Simulation summary

Σ37 (743)[-111] symmetric tilt grain boundary in bcc W by r2SCAN meta-GGA (remark: may depend on the cell's size) -> smallest distance between two W atoms 2.54 Å